First-principles data

compound  space group  system  functional  remark  result
acid hydrolysis of the Si–F bond in Si(SiH$_3$)$_3$–F (a cluster model of halogen-etched silicon) by H$_3$O⁺ in aqueous solution  -  4 additional explicit H₂O, etchant at 1 mol L⁻¹, associative reaction path  LC-ωPBE-D3(BJ)/SMD//B3LYP-D4  this method missed its lab check; in ωB97M-V/SMD it lies below a neighboring minimum, so is no barrier from that side; probably too high, as the hydronium must stay beside the bond  G(TS2) − G(separated reactants) for Si–F bond breaking with H transfer at 25 °C 58.1 kJ/mol
conversion of adsorbed NH$_3$ to adsorbed NH$_2$ plus adsorbed hydrogen on Ru(10$\bar{1}$5) covered beforehand by 1.2 DMPD per nm²  -  1.69 nm² cell, dmpd: 2,4-dimethylpentadienyl  harmonic transition-state theory on r²SCAN+rVV10//rev-vdW-DF2  the same calculation in rev-vdW-DF2 missed its lab check on clean surfaces' barriers; any barrier to entering the layer is left out  log10 γ (reaction probability per gas-phase collision with the surface, no blocking by the layer, 300 °C) 0.0
the aqueous conversion of [Ti(C2H3O3)(OH)(H2O)4]²⁺ (octahedral, singlet, ligand bound by 1 alcohol O, protonated at carboxyl O) to [Ti(C2H3O3)(OH)(H2O)3]²⁺ (octahedral, singlet, ligand bound by 1 alcohol O and 1 carboxyl O, protonated at carboxyl O)  -  balanced by liquid water; ligand, in any protonation state: glycolate  LC-ωPBE-D3(BJ)/SMD//B3LYP-D4 with no outer waters  not checked against measurements  standard Gibbs energy change (ΔG°, 25 °C) -2.3 kJ/mol
amorphous SiO$_2$ bearing 2.1 trimethylsiloxy groups and 2.1 OH groups per nm²  -  etch step (*O)3Si(OH) + HF(g) + HF(g) → (*O)2SiF(OH) + *OH + HF(g) (HF breaking the Si-O back bond, with a second HF as the proton's relay), scission of the 1.60 Å bond at the Si with starting Si-O bonds of 1.60, 1.61, 1.62 and 1.65 Å, in-plane cell area 1.45 nm²  r²SCAN+rVV10  not checked against measurements; a better way to the gas may need less; one patch of a glass that a learned potential made; one site of one small amorphous model  desorption energy of the gas-phase product 0.48 eV
anatase-type TiO$_2$ with Ti-site co-doping by 1 B and 1 Ta per 16 formula units  -  most stable arrangement identified, P1 cell fully relaxed at 0 GPa, ideal anatase axis convention with a ≤ b  DFT-LDA  not checked against measurements; includes local shifts around the defects  mean Ti polar displacement along the a axis 0.010 Å; average polar displacement of Ti along b 0.007 Å; average polar displacement of Ti along c 0.003 Å
bare Mo(110)  -  band of the antisymmetric C-H stretch of CH3 bonded to Al and Mo (one mode per cell) at the reacting site after the step AlHMe2 → AlMe2* + H*, 1.1 nm² cell  r²SCAN+rVV10  the product may have lower forms  avg. bond length (stretching bonds) 1.095 Å; Cartesian interatomic force constant along the bond 30.0 eV/Å²
first activated complex formed as H$_3$PO$_4$ splits the silicon–oxygen bond of Si(OH)$_2$F-OSi(OH)$_3$ (a cluster mimicking SiO$_2$) in aqueous solution  -  1 further explicit water, etchant at 1 mol/L, associative path; at this point: Si-O forms  B3LYP-D4/C-PCM  -  d(Si–O) for the bond to the leaving group 1.642 Å; magnitude of the imaginary vibrational frequency 78 1/cm; Si-O distance (forming bond) 2.088 Å; angle between the incoming and leaving groups at the reaction center 86 °
Mo interstitial in a-La$_2$Si$_2$O$_7$  -  midgap Fermi level  r²SCAN+rVV10 on r²SCAN geometries  not checked against measurements; a learned potential made the glass; a higher charge may be more stable  most stable charge state 4 e
•N≡Al2Ga dangling bond with an added F, near the interface of SiO$_2$ on polar-face Al$_{0.25}$Ga$_{0.75}$N  -  depth 1.0 Å in the Al$_{0.25}$Ga$_{0.75}$N, N-polar (000$\bar{1}$) face against SiO$_2$, interface 2  hybrid DFT (HSE06)  one site in one model; the passivant doesn't stay bonded at the defect; the defect moves or rebonds away from this site; this method missed its lab check  one third of the trace of the 14N hyperfine tensor A, atom with the most spin, charge state -1 29.3 MHz
non-crystalline In-Ga oxide of metal composition In:Ga = 1:2  -  O atom (bonded to 2 In and 2 Ga at 1.91 to 2.48 Å), pristine structure from quench run 4  HSE06 on r²SCAN geometries  such values missed their lab check; a learned potential made the glass  C_Q (e²qQ/h) of ¹⁷O 3.43 MHz
monoclinic Ga$_2$O$_3$  -  v$_{Ga}$-S$_{O}$ complex, 4 O around the Ga site (mean 1.84 Å) and 3 Ga around the O site (mean 1.87 Å), M = 1 μ_B for charge +2, 0 μ_B for charge +1, charge +1 in its metastable form  hybrid DFT (HSE06)  it has rearranged away from the named sites; one charge is never the lowest (negative U); the same atoms are lower as another defect  (2+/+) charge transition level above the VBM 2.98 eV; (2+/+) charge transition level below the CBM 1.22 eV
gaseous LaBr3  -  name: lanthanum tribromide  G0W0@ωB97X-D3(BJ)//ωB97X-D3(BJ)  not checked against measurements  BE of occupied level 7 (levels counted from the highest, degeneracies grouped) 27.5 eV; BE of occupied level 8 (levels counted from the highest, degeneracies grouped) 27.5 eV
unpassivated (110) face of rutile-structured SnO$_2$  -  ordered monolayer of the carboxylic acid C13H26O2 (R-COOH → RCOO* + H*, R = dodecyl, H* on a surface anion), coverage 4.66 molecules nm⁻², 2 per surface cell  BEEF-vdW on rev-vdW-DF2 geometries  not checked against measurements; sensitive to the slab's thickness; not every molecule is bonded to the surface; protons moved, so the layer isn't quite the equation's product  monolayer formation energy per molecule from the uncoated substrate and the vapor (negative values favorable) -2.21 eV
isolated Mg atom adsorbed at the B-type ledge of Zn(0001) (triangular microfacet geometry)  -  -  transition-state theory on RPBE with r²SCAN+rVV10's prefactor  the same calculation in r2SCAN+rVV10 missed its lab check on barriers  ledge-diffusion hop rate per path along the step bottom at 25 °C 3.8e+09 s⁻¹; ledge-diffusion hop rate per path along the step bottom at 100 °C 1.5e+10 s⁻¹; ledge-diffusion hop rate per path along the step bottom at 250 °C 6.9e+10 s⁻¹
α-Al$_2$O$_3$  -  Zn$_{Al}$-C$_{O}$ complex, charge +1, C1 symmetry, atom: the defect's C, with 2 O, 1 Zn and 2 Al as neighbours  DFT (r2SCAN)  -  Einstein wavenumber ν̃_E in the stiffest direction with the remaining atoms held fixed 802 1/cm; ν̃_E (intermediate-stiffness axis, all other atoms fixed) 703 1/cm; Einstein wavenumber along the softest principal axis (all other atoms fixed) 567 1/cm
diamond cubic Si  Fd-3m  Be on Si's site, charge -1, spin 1/2, about Cs symmetry, nucleus: Si with 4 Si at 2.36 to 2.38 Å, 5.78 Å from the atom with the most spin, mean of 2 alike  hybrid DFT (HSE06)  probably depends on the cell's size; the isotropic part lacks core polarization  weakest principal silicon-29 hyperfine coupling -6.62 MHz; median-magnitude eigenvalue of A(²⁹Si) -6.97 MHz; largest-magnitude principal value of the ²⁹Si hyperfine tensor -22.3 MHz
substitutional Mo on Ru sites at the Σ3 (111)[1$\bar{1}$0] STGB in CsCl-structured RuAl  -  6.49 solute atoms/nm²  PBEsol + Landauer transport  the same calculation in r2SCAN missed its lab check on pure metals' clean boundaries; may not be converged  increase in resistance-area product over the clean boundary 1.05 fΩ m²; resistance-area product 2.55 fΩ m²; mean electron reflection probability 77.9 %; Landauer G/A 0.3059 ×10¹⁵ S/m²
monoclinic O$_2$Zr  -  S$_{O}$, charge -1, spin 1/2, on the O site with 3 Zr at a mean 2.09 Å, about C1 symmetry, nucleus: Zr with 7 O at 2.03 to 2.32 Å, 4.0 Å from the atom with the most spin  DD-PBE0 on HSE06 geometries  hardly checked against measurements for such a metal; much of the isotropic part may be the PAW potential's error; the isotropic part is numerically unsure by about 3 MHz; the orbital term is left out, and may be large; the isotropic part lacks core polarization  ⁹¹Zr Fermi contact term A$_{iso}$ 4.38 MHz
an O vacancy with added 2 F near the interface of SiO2 on the polar faces of 4H-SiC  -  0.7 Å into the amorphous SiO2 from interface 2, the C face, (000-1), of 4H-SiC against SiO2  DFT (r2SCAN)  one site in one model; not checked against measurements  binding energy against dissociation into 2 free F atoms (positive = bound), with charge 0 conserved 8.90 eV; binding energy (positive if bound) relative to 2 free F atoms (Fermi level at the VBM of 4H-SiC) 8.90 eV; binding energy (positive if bound) relative to 2 free F atoms (Fermi level at mid-gap of 4H-SiC) 8.90 eV
non-crystalline Ga-Zn oxide of metal composition Ga:Zn = 1:1  -  nearest metal to an H on metal at an O vacancy holding one H (charge -1; with two electrons trapped on metals)  LAK on r²SCAN geometries  such values missed their lab check; a learned potential made the glass; some sites may ionize in a larger cell; some sites aren't minima in HSE06; some sites include a lasting rearrangement of the glass  mean abs(C_Q) of ⁶⁷Zn for 11 sites with Zn as that atom 27.0 MHz; 11-site minimum of the magnitude of C_Q = eQV_zz/h for Zn-67 where the atom in question is Zn 16.7 MHz; max abs(C_Q) of ⁶⁷Zn over 11 sites where the atom is Zn 42.0 MHz; spread (1 s.d.) in the absolute value of the nuclear quadrupole coupling constant C_Q of ⁶⁷Zn among 11 sites where the atom is zinc 7.2 MHz
(111) face of bare iridium  -  ordered monolayer of the phosphonic acid C11H25O4P (R-PO(OH)2 → RPO3H* + ½ H2, R = 11-hydroxyundecyl), coverage 5.24 molecules nm⁻², 1 per surface cell  optB88-vdW on rev-vdW-DF2 geometries  not checked against measurements; a thicker slab probably binds a little more strongly  monolayer formation energy per molecule from the uncoated substrate and the vapor (negative values favorable) -2.57 eV
4H-CSi  -  Sc$_{Si}$-Ga$_{Si}$ complex, 4H polytype, charge -1, spin 1/2, on the hexagonal site of Si and the quasi-cubic site of Si, about Cs symmetry, nucleus: C with 2 Si at 1.82 to 1.83 Å, 1 Ga at 2.00 Å and 1 Sc at 2.12 Å, with the most spin  hybrid DFT (HSE06)  -  isotropic HFCC for ¹³C 54.5 MHz; dipolar ¹³C hyperfine coupling constant T (A∥ = a$_{iso}$ + 2T) 53.8 MHz; spin density integrated over the atom's Voronoi cell 0.564 electrons; integrated s spin density inside the atomic PAW sphere 0.018 electrons; net p-electron spin within the atom's projector augmented-wave sphere 0.304 electrons
bare (001) surface of C54-TiSi$_2$  -  C atom (bonded to O and Co; one of 2 alike) of intact adsorbed dicobalt hexacarbonyl tert-butylacetylene, θ = 0.64 nm⁻²  RPBE ΔSCF on r²SCAN+rVV10 geometries  its lab check passed, but had no case like this; the thin slab distorts; the surface is metastable, as it has a lower form; partly dissociated, with a bond stretched by over 18%  C 1s core-level binding energy relative to E$_F$ (calibrated against one experimental peak) 285.95 eV
amorphous In-Ga-Zn-O (In:Ga:Zn = 1:1:2)  -  Zn atom (bonded to 4 O; to 5 O without the defect; 2.25 Å from the defect) at an O vacancy (charge +2; the missing O was bonded to 4 Zn; nearest metals Zn at 2.2 Å, Zn at 2.5 Å, Zn at 2.6 Å, Ga at 3.3 Å and Ga at 3.6 Å)  DFT (r2SCAN)  not checked against measurements; a learned potential made the glass; without the cell's charged background, about 0.2 eV higher per unit of positive charge; with the core hole its sign may differ  initial-state Zn 1s core-level shift (CLS) from the mean Zn binding energy in the defect-free film 0.25 eV; ΔE$_B$(Zn 1s, initial state) with respect to the same site in the defect-free cell 0.53 eV
β-Si$_3$N$_4$(0001) slab capped with 6.0 NH$_2$/nm² and 6.0 NH/nm²  -  etch step (*N)2(*NH)HfF + HCl(g) → (*N)2HfClF···*NH2 (HCl adding across the Hf-N back bond (to *NH); Hf in place of the reacting Si atom; the site also has a dative bond to *NH), cell area 1.50 nm²  r²SCAN+rVV10  -  ΔZPE of reaction, from isolated reactants to product 0.19 eV
SiH$_3$Cl adsorbate on the CoSi(100) slab with mixed Co–Si termination and a pre-existing adlayer of 4.3 PF$_3$ units per nm²  -  supercell area of 1.17 nm²  rev-vdW-DF2  this method missed its lab check on clean surfaces; it may split as it lands  adsorption energy E$_{ads}$ (negative = bound) -1.08 eV; change in adsorbate binding energy from the clean surface (positive = weakened, negative = strengthened) 0.48 eV
Mg-doped polar orthorhombic Hf$_{0.75}$Zr$_{0.25}$O$_2$ (Pca2₁) with Mg on 6.25% of cation sites and charge-compensating vacancies on 3.12% of O sites  -  at zero stress, single quasirandom Hf$_{23}$Zr$_7$Mg$_2$O$_{62}$ supercell without domain walls, tensor axes: 1 long axis, 3 along P (P = 0 in fluorite)  hybrid DFT (HSE06)  not checked against measurements  33 component of the piezoelectric stress tensor e -0.75 C/m2; 31 component of the piezoelectric stress tensor e -1.08 C/m2; 32 component of the piezoelectric stress tensor e -1.06 C/m2; 15 component of the piezoelectric stress tensor e -0.08 C/m2; 24 component of the piezoelectric stress tensor e 0.55 C/m2
N$_3$Nb$_4$  No. 139  vacancy-mediated Si diffusion, occupying the Nb lattice site, associated with a missing Nb atom  DFT (r2SCAN)  -  Q$_{Bader}$(Si), lowest-energy state 0.48 e; magnetic moment of the silicon atom in the minimum-energy configuration 0 μ_B; relaxation volume in the lowest-energy state -3.6 Å^3; d$_{min}$(Si-N) in the lowest-energy configuration 1.82 Å
clean (111) surface of nickel  -  surface Ni atom (bonded to 9 Ni, and to C and Co of the adsorbate; 0.1 Å above the adsorbate-free surface's top heavy atom) beside the adsorbed product of the step CoCp(CO)2 → Co(C5H5)(CO)* + CO*, θ = 1.20 nm⁻²  r²SCAN ΔSCF on r²SCAN+rVV10 geometries  its lab check passed, but had no case like this; its calibration, in a metal, may not carry over; the product may have lower forms; about the mean of a spin-split line  Ni 2p3/2 core-level binding energy relative to E$_F$ (calibrated against one experimental peak) 852.21 eV
amorphous In-Zn oxide (In:Zn = 1:2)  -  Zn atom (neighbours O at 1.88, 1.98 and 2.08 Å; H at 1.60 Å; nearest metal Zn at 2.58 Å; 1.6 Å from the defect) at interstitial H (charge -1; as H on metal; nearest metals Zn at 1.6 Å, Zn at 1.7 Å, Zn at 3.2 Å, Zn at 3.2 Å and Zn at 3.2 Å)  DFT (r2SCAN)  such values missed their lab check; a learned potential made the glass; usually not the lowest form at this charge; the sign means little, as η is near 1  zinc-67 quadrupolar coupling C_Q 26.2 MHz; asymmetry parameter of the nuclear quadrupole interaction 0.96
amorphous Ga-Zn oxide (Ga:Zn = 1:5)  -  O atom (neighbours Ga at 1.89 Å (which has 4 O), Zn at 1.89 Å (3 O), Zn at 2.01 Å (4 O), Zn at 2.06 Å (4 O)), defect-free, quenched sample 2, 1 eV broadening, energy scale calibrated to ZnO's measured peak  r²SCAN with a full core hole  such values missed their lab check; a learned potential made the glass  oxygen K-edge XAS onset (0.25 Mb cross-section threshold) 532.51 eV; intensity-weighted mean energy of the O K-edge absorption (528–548 eV) 538.96 eV; photon energy of the 1st of 3 absorption maxima at the oxygen K edge 534.4 eV; absorption peak position E$_{peak}$ at the O K edge (peak 2 of 3) 537.9 eV; O K-edge absorption peak energy (3rd of 3 peaks) 543.0 eV
amorphous In-Ga-Zn-O (In:Ga:Zn = 2:3:1)  -  Ga atom (bonded to 4 O; 2.84 Å from the defect) at an O vacancy (charge 0; the missing O was bonded to 2 In and 1 Ga; nearest metals Ga at 1.5 Å, In at 1.7 Å, In at 2.5 Å, Ga at 2.8 Å and Zn at 3.1 Å)  DFT (r2SCAN)  not checked against measurements; a learned potential made the glass; with the core hole its sign may differ  initial-state Ga 1s core-level shift (CLS) from the mean Ga binding energy in the defect-free film -0.07 eV; ΔE$_B$(Ga 1s, initial state) with respect to the same site in the defect-free cell -0.01 eV